We ran PBEsol on Co substituting for Ti at the (131) twin boundary in C54 TiSi2 (one solute atom per 0.73 nm², with a the shortest axis and c the longest) (remark: not checked against measurements) and found that its segregation energy from a substitutional site in bulk TiSi2 (negative if bound) (most stable site) is -0.71 eV.